Computed values

BiCu3Se4 (Pmn2_1) was studied in r2SCAN, where its density of states within about 0.4 eV of the Fermi level equals 0.626 states/eV per atom. Within PBEsol, a neutral missing silicon atom (site 4 of 6) in Si11C (P-4m2) (cell size N_atoms = 48) is found to have a density of states within about 0.4 eV of the Fermi level of 0.159 states/eV per atom. Within HSE06, titanium substituting for hafnium (next to 6 N) in VHf2CN2 (P3m1) (1 out of 8) (remark: doubtful: the cells may differ in a second way, such as a distortion that only some of them made, so their differences needn't come from the stated change) is found to have a density of states within about 0.4 eV of the Fermi level of 0.257 states/eV per atom. Within OFR2, arsenic substituting for silicon in Ti3Si (Cmcm) (1 out of 8) (remark: doubtful: the cells may differ in a second way, such as a distortion that only some of them made, so their differences needn't come from the stated change) is found to have a density of states within about 0.4 eV of the Fermi level of 1.008 states/eV per atom. Within rVV10, phosphorus substituting for selenium (site 7 of 7) in ZrPt3TeSe7 (P3m1) (1 out of 21) (remark: doubtful: the average over energy may be far from the value at the Fermi level itself, and can even change the other way) is found to have a density of states within about 0.4 eV of the Fermi level of 0.252 states/eV per atom. A neutral missing tin atom (7-fold site) in Sn7Ni3 (Im-3m) (cell size N_atoms = 40) was studied in optPBE-vdW (remark: doubtful), where its density of states within about 0.4 eV of the Fermi level equals 0.561 states/eV per atom. A neutral titanium-on-hafnium antisite in Mo2TiHfN2 (Pm) (cell size N_atoms = 24) was studied in TM, where its density of states within about 0.4 eV of the Fermi level equals 0.476 states/eV per atom. Lanthanum substituting for vanadium in hexagonal VB2 (1 out of 8) was studied in WC, where its density of states within about 0.4 eV of the Fermi level equals 0.481 states/eV per atom. Within MS-PBEl, Rh2FeS4 (I4_1/amd) is found to have a density of states within about 0.4 eV of the Fermi level of 0.596 states/eV per atom. Within r2SCAN+rVV10, a neutral Co vacancy in CoSeBr (Pmmn) (24-atom cell) is found to have a density of states within about 0.4 eV of the Fermi level of 0.535 states/eV per atom, a spin polarisation near the Fermi level of -0.58 %, a net spin moment of the cell of 1.417 μB and a largest spin moment on one atom of 0.488 μB. Within r2SCAN+SOC, antimony substituting for platinum in Pt2B (P6_3/mmc) (1 out of 16) is found to have a density of states within about 0.4 eV of the Fermi level of 0.360 states/eV per atom. Gold substituting for palladium in Pd12V (Im-3) (1 out of 24) was studied in PBEsol, where its density of states within about 0.4 eV of the Fermi level equals 1.207 states/eV per atom. Within r2SCAN, Zr3CuP (Cmcm) is found to have a density of states within about 0.4 eV of the Fermi level of 0.788 states/eV per atom. Within optB88-vdW, a neutral nickel-on-platinum antisite (next to 7 Al and 1 Ni) in Al7CuNiPt3 (Amm2) (cell size N_atoms = 24) is found to have a density of states within about 0.4 eV of the Fermi level of 0.390 states/eV per atom. Within LDA, AgCu7Sr2As4 (Cc) (distant dopant pair) is found to have a density of states within about 0.4 eV of the Fermi level of 0.248 states/eV per atom. Within HSEsol, SnS (Amm2) is found to have a density of states within about 0.4 eV of the Fermi level of 0.034 states/eV per atom. Gold substituting for copper in GaCuTi4N2 (P-6m2) (1 out of 4) was studied in PBEsol, where its density of states within about 0.4 eV of the Fermi level equals 0.543 states/eV per atom. A neutral nickel-on-sulfur antisite in NiMnSTe (R3m) (cell size N_atoms = 28) was studied in rVV10, where its density of states within about 0.4 eV of the Fermi level equals 0.622 states/eV per atom, its spin polarisation near the Fermi level equals 28.52 %, its net spin moment of the cell equals 24.95 μB and its largest spin moment on one atom equals 3.619 μB. Antimony substituting for iridium in NiAs-type SnIr (P6_3/mmc) (x_Sb = 8.33%) was studied in LDA, where its density of states within about 0.4 eV of the Fermi level equals 0.507 states/eV per atom. GaCo2Hf (P4/mmm) was studied in vdW-DF3-opt2 (remark: doubtful: the average over energy may be far from the value at the Fermi level itself, and can even change the other way), where its density of states within about 0.4 eV of the Fermi level equals 0.735 states/eV per atom. Within mBEEF, SnAg6Sb (P4/mmm) is found to have a density of states within about 0.4 eV of the Fermi level of 0.275 states/eV per atom. Hg substituting for Al (8-fold site) in NbRh2Al3 (P4/mmm) (1 in 12) was studied in PBEsol, where its density of states within about 0.4 eV of the Fermi level equals 0.377 states/eV per atom. Within PBEsol, Mn2NiGe (P4/mmm) is found to have a density of states within about 0.4 eV of the Fermi level of 0.876 states/eV per atom, a spin polarisation near the Fermi level of -0.27 % and a largest spin moment on one atom of 2.280 μB. A neutral missing indium atom (next to 6 In, 4 Ti and 2 Zr) in In5Ti2Zr (I4/mmm) (cell size N_atoms = 32) was studied in PBEsol, where its density of states within about 0.4 eV of the Fermi level equals 0.666 states/eV per atom.